First-principles data

Q: What does LDA give for AlB<sub>4</sub>Sb<sub>5</sub> in #160?
A: The electronic DOS in a window of about ±0.2 eV centered on the Fermi energy is 0.118 states/eV per atom.

Q: What does HSE06 give for C16 RhZr<sub>2</sub>?
A: The electronic DOS in a window of about ±0.2 eV centered on the Fermi energy is 0.871 states/eV per atom.

Task: estimate the r2SCAN result for intermetallic Ba<sub>2</sub>CoAl in #160.
Answer: electronic DOS in a window of about ±0.2 eV centered on the Fermi energy 1.149 states/eV per atom and Fermi-surface average of v<sub>F</sub> 2.074 10⁵ m/s

Q: What does LDA give for intermetallic Hf<sub>2</sub>V<sub>3</sub>Rh in #166?
A: The electronic DOS in a window of about ±0.2 eV centered on the Fermi energy is 0.739 states/eV per atom.

Task: estimate the r2SCAN result for Y<sub>3</sub>AuAl<sub>3</sub>Ge<sub>2</sub> (yttrium gold aluminum germanide) in #189.
Answer: electronic DOS in a window of about ±0.2 eV centered on the Fermi energy 0.443 states/eV per atom

Task: estimate the r2SCAN result for HfNbP (hafnium niobium phosphide) in #189.
Answer: electronic DOS in a window of about ±0.2 eV centered on the Fermi energy 0.930 states/eV per atom

Q: What does PBEsol give for cubic perovskite BaMoO<sub>3</sub>?
A: The electronic DOS in a window of about ±0.2 eV centered on the Fermi energy is 0.366 states/eV per atom.

Q: What does LDA give for CaMgGe (calcium magnesium germanide) in #194 (in the unit cell of CaZnGe)?
A: The electronic DOS in a window of about ±0.2 eV centered on the Fermi energy is 0.103 states/eV per atom.

Q: What does LDA give for ZrWS2Te2 in P3m1 (at 2 GPa)?
A: The electronic DOS in a window of about ±0.2 eV centered on the Fermi energy is 0.566 states/eV per atom.

Task: estimate the LDA result for WP in I41md.
Answer: electronic DOS in a window of about ±0.2 eV centered on the Fermi energy 0.543 states/eV per atom and Fermi-surface average of v<sub>F</sub> 4.686 10⁵ m/s

Task: estimate the r2SCAN result for HfZrCN in Pmn21.
Answer: electronic DOS in a window of about ±0.2 eV centered on the Fermi energy 0.212 states/eV per atom

Q: What does PBEsol give for Co<sub>4</sub>Ga<sub>3</sub>Ge (cobalt gallium germanide) in #123 (+1% strain along [110], no Poisson relaxation)?
A: The electronic DOS in a window of about ±0.2 eV centered on the Fermi energy is 0.547 states/eV per atom, the spin polarization P close to the Fermi level is 35.64 %, the max. atomic spin moment m<sub>s</sub> is 0.583 Bohr magnetons, the energy relative to the unstrained structure is 1.006 meV per atom and the uniaxial normal stress (compression negative) is 2.842 GPa.

Task: estimate the mTASK result for intermetallic NbRu in #63.
Answer: electronic DOS in a window of about ±0.2 eV centered on the Fermi energy 0.639 states/eV per atom and Fermi-surface average of v<sub>F</sub> 4.628 10⁵ m/s

Q: What does PBEsol give for Ti6In2O in P4/mmm?
A: The electronic DOS in a window of about ±0.2 eV centered on the Fermi energy is 1.211 states/eV per atom, the G<sub>Hill</sub> is 38.86 GPa, the Young's modulus E in the Hill approximation is 106.4 GPa, the second-order elastic constant C<sub>11</sub> is 162.3 GPa, the second-order elastic constant C<sub>12</sub> is 138.8 GPa and the second-order elastic constant C<sub>13</sub> is 115.7 GPa.

Q: What does HISS give for Cu4Si in I4/m (+0.75% uniaxial strain along [001])?
A: The electronic DOS in a window of about ±0.2 eV centered on the Fermi energy is 0.166 states/eV per atom, the energy relative to the unstrained structure is 0.240 meV per atom and the uniaxial normal stress (compression negative) is 0.990 GPa.

Q: What does PBEsol give for intermetallic RhZn in #221 (in the unit cell of RhAl)?
A: The electronic DOS in a window of about ±0.2 eV centered on the Fermi energy is 0.778 states/eV per atom, the Fermi-surface average of v<sub>F</sub> is 4.733 10⁵ m/s, the polarization-averaged intraband plasma energy is 7.143 eV and the ⟨ρλ⟩ (orientational average) is 7.276 10⁻¹⁶ Ω m².

Q: What does PBEsol give for Al<sub>3</sub>BN<sub>2</sub>P<sub>2</sub> in #156?
A: The electronic DOS in a window of about ±0.2 eV centered on the Fermi energy is 0.075 states/eV per atom.

Task: estimate the HSE06 result for ScCu5S in P4/mmm.
Answer: electronic DOS in a window of about ±0.2 eV centered on the Fermi energy 0.356 states/eV per atom

Task: estimate the HSE06 result for intermetallic Fe<sub>5</sub>Ir in #12.
Answer: electronic DOS in a window of about ±0.2 eV centered on the Fermi energy 0.366 states/eV per atom, spin polarization P close to the Fermi level -44.58 % and max. atomic spin moment m<sub>s</sub> 3.207 Bohr magnetons

Task: estimate the PBEsol result for YCu3B2 in P6/mmm.
Answer: electronic DOS in a window of about ±0.2 eV centered on the Fermi energy 0.548 states/eV per atom, G<sub>Hill</sub> 79.10 GPa, Young's modulus E in the Hill approximation 204.8 GPa, second-order elastic constant C<sub>11</sub> 268.1 GPa, second-order elastic constant C<sub>12</sub> 91.91 GPa and second-order elastic constant C<sub>13</sub> 141.8 GPa

Q: What does r2SCAN+SOC give for ordered In<sub>0.5</sub>Ga<sub>0.5</sub>Bi in #122?
A: The electronic DOS in a window of about ±0.2 eV centered on the Fermi energy is 0.095 states/eV per atom.

Task: estimate the rVV10 result for 1T-VSe<sub>2</sub> in #164 (under +4.5% shear between [1-100] and [11-20]).
Answer: electronic DOS in a window of about ±0.2 eV centered on the Fermi energy 0.558 states/eV per atom, Fermi-surface average of v<sub>F</sub> 2.683 10⁵ m/s, spin polarization P close to the Fermi level 12.95 %, max. atomic spin moment m<sub>s</sub> 0.852 Bohr magnetons, energy relative to the unstrained structure 5.613 meV per atom and shear stress 1.916 GPa

Task: estimate the HSE06 result for intermetallic Nb<sub>2</sub>Ag in #69.
Answer: electronic DOS in a window of about ±0.2 eV centered on the Fermi energy 0.543 states/eV per atom, Fermi-surface average of v<sub>F</sub> 5.370 10⁵ m/s, G<sub>Hill</sub> 54.80 GPa, Young's modulus E in the Hill approximation 146.2 GPa, Poisson's ratio from the Hill-averaged bulk and shear moduli 0.334 and longitudinal acoustic velocity (polycrystalline average) 4.881 km/s

Q: What does HSE06 give for intermetallic TaNiGa in #107?
A: The electronic DOS in a window of about ±0.2 eV centered on the Fermi energy is 0.372 states/eV per atom, the Fermi-surface average of v<sub>F</sub> is 6.560 10⁵ m/s, the G<sub>Hill</sub> is 81.49 GPa, the Young's modulus E in the Hill approximation is 214.1 GPa, the second-order elastic constant C<sub>11</sub> is 282.1 GPa and the second-order elastic constant C<sub>12</sub> is 139.5 GPa.